Calculated properties

crystal, case, theory, remark, result
amorphous Al2O3 with 7.2 OH per nm², "HfCl4 adsorbed on a full inhibitor layer of (dimethylamino)trimethylsilane (bound by SiMe3(NMe2) + H* → SiC3H9* + C2H7N; 2.7 per nm²), less one molecule per cell,, 1.11 nm² cell, gas at 10 Pa", transition-state theory on optB88-vdW//r2SCAN+rVV10, not checked against measurements; one patch of a glass that a learned potential made; the slab has a lower form; with estimated vibrations, "log10 of the equilibrium fractional coverage of the molecular (non-dissociated) precursor state at 250 °C, ignoring its reactions 0.0"
a-SiO2 (4.1 OH/nm²), "methoxo(methyl)bis(methylcyclopentadienyl)hafnium adsorbed on a full inhibitor layer of trimethoxy(propyl)silane (bound by Si(nPr)(OMe)3 + H* → SiC5H13O2* + CH4O; 2.8 per nm²), less one molecule per cell,, 1.45 nm² cell, gas at 10 Pa", transition-state theory on rev-vdW-DF2//r2SCAN+rVV10, not checked against measurements; one patch of a glass that a learned potential made; the slab has a lower form; with estimated vibrations, "log10 of the equilibrium fractional coverage of the molecular (non-dissociated) precursor state at 250 °C, ignoring its reactions -8.3"
a-HfO2 (6.7 OH/nm²), "MoO2Cl2 adsorbed on a full inhibitor layer of acetic acid (bound by AcOH + OH* → C2H3O2* + H2O; 6.7 per nm²), 1.19 nm² cell, gas at 10 Pa", transition-state theory on optB88-vdW//r2SCAN+rVV10, not checked against measurements; one patch of a glass that a learned potential made; with estimated vibrations, "log10 of the equilibrium fractional coverage of the molecular (non-dissociated) precursor state at 400 °C, ignoring its reactions -6.1"
a-Si3N4 slab terminated by NH2 (4.3 nm⁻²) and NH (4.3 nm⁻²), "bis(2,4-dimethylpentadienyl)ruthenium adsorbed on a full inhibitor layer of acetic acid (bound by AcOH + NH2* → C2H3O2* + NH3; 4.3 per nm²), 1.16 nm² cell, gas at 10 Pa", transition-state theory on optB88-vdW//r2SCAN+rVV10, not checked against measurements; one patch of a glass that a learned potential made; the slab has a lower form; with estimated vibrations, "log10 of the equilibrium fractional coverage of the molecular (non-dissociated) precursor state at 250 °C, ignoring its reactions -6.0"
clean Mo(110) surface, "Mo(CO)6 adsorbed on a full inhibitor layer of hexafluoroacetylacetone (enol) (bound by Hhfac → C5HO2F6* + ½ H2; 2.6 per nm²), less one molecule per cell,, 1.54 nm² cell, gas at 10 Pa", transition-state theory on rev-vdW-DF2//r2SCAN+rVV10, not checked against measurements; with estimated vibrations, "log10 of the equilibrium fractional coverage of the molecular (non-dissociated) precursor state at 250 °C, ignoring its reactions -7.4"
clean Ru(0001) surface, "trimethylaluminium adsorbed on a full inhibitor layer of bis(dimethylamino)dimethylsilane (bound by SiMe2(NMe2)2 → SiC6H17N2* + ½ H2; 1.9 per nm²), less one molecule per cell,, 1.57 nm² cell, gas at 10 Pa", transition-state theory on optB88-vdW//r2SCAN+rVV10, not checked against measurements; with estimated vibrations, "log10 of the equilibrium fractional coverage of the molecular (non-dissociated) precursor state at 250 °C, ignoring its reactions 0.0"
bare Cu(111), "methoxo(methyl)bis(methylcyclopentadienyl)hafnium adsorbed on a full inhibitor layer of acetylacetone (enol) (bound by Hacac → C5H7O2* + ½ H2; 2.7 per nm²), 1.48 nm² cell, gas at 10 Pa", transition-state theory on r2SCAN+rVV10, "not checked against measurements; the inhibitors move aside, over an unknown barrier; with estimated vibrations", "log10 of the equilibrium fractional coverage of the molecular (non-dissociated) precursor state at 250 °C, ignoring its reactions -9.2"
"TiN(111), with a full layer of O in the places of the next N, and H on one O in three", "bis(cyclopentadienyl)dimethylhafnium adsorbed, 0.93 nm² cell, gas at 10 Pa", transition-state theory on optB88-vdW//r2SCAN+rVV10, not checked against measurements, "log10 of the equilibrium fractional coverage of the molecular (non-dissociated) precursor state at 250 °C, ignoring its reactions -4.7"
clean W(110) surface, "Mo(CO)6 adsorbed on a full inhibitor layer of isopropanol (bound by iPrOH → C3H7O* + ½ H2; 4.0 per nm²), less one molecule per cell,, 1.48 nm² cell, gas at 10 Pa", transition-state theory on rev-vdW-DF2//r2SCAN+rVV10, not checked against measurements; it binds more strongly between the inhibitors; with estimated vibrations, "log10 of the equilibrium fractional coverage of the molecular (non-dissociated) precursor state at 250 °C, ignoring its reactions -12.7"
a-Ta2O5 (4.7 OH/nm²), "bis(acetylacetonato)dioxomolybdenum adsorbed, 1.27 nm² cell, gas at 10 Pa", transition-state theory on HSE06-D3(BJ)//r2SCAN+rVV10, not checked against measurements; one patch of a glass that a learned potential made; the slab has a lower form, "log10 of the equilibrium fractional coverage of the molecular (non-dissociated) precursor state at 250 °C, ignoring its reactions 0.0"
a-WO3 with 4.1 OH/nm² (W native oxide model), "bis(ethylcyclopentadienyl)ruthenium adsorbed on a full inhibitor layer of acetic acid (bound by AcOH + OH* → C2H3O2* + H2O; 3.4 per nm²), less one molecule per cell,, 1.46 nm² cell, gas at 10 Pa", transition-state theory on optB88-vdW//r2SCAN+rVV10, not checked against measurements; its electronic state is in doubt; one patch of a glass that a learned potential made; with estimated vibrations, "log10 of the equilibrium fractional coverage of the molecular (non-dissociated) precursor state at 250 °C, ignoring its reactions -2.9"
clean C54-TiSi2(001), "tetrakis(dimethylamido)hafnium adsorbed on a full inhibitor layer of butanal (bound by butanal → C4H7O* + H*; 3.8 per nm²), less one molecule per cell,, 1.57 nm² cell, gas at 10 Pa", transition-state theory on rev-vdW-DF2//r2SCAN+rVV10, "not checked against measurements; the inhibitors move aside, over an unknown barrier; the slab has a lower form; with estimated vibrations", "log10 of the equilibrium fractional coverage of the molecular (non-dissociated) precursor state at 250 °C, ignoring its reactions -6.4"
a-TiO2 (4.1 OH/nm²), "MoCl5 adsorbed on a full inhibitor layer of butylphosphonic acid (bound by BuPO3H2 + OH* → PC4H10O3* + H2O; 3.4 per nm²), less one molecule per cell,, 1.46 nm² cell, gas at 10 Pa", transition-state theory on optB88-vdW//r2SCAN+rVV10, not checked against measurements; one patch of a glass that a learned potential made; the reference layer relaxed to a lower form; with estimated vibrations, "log10 of the equilibrium fractional coverage of the molecular (non-dissociated) precursor state at 400 °C, ignoring its reactions -5.5"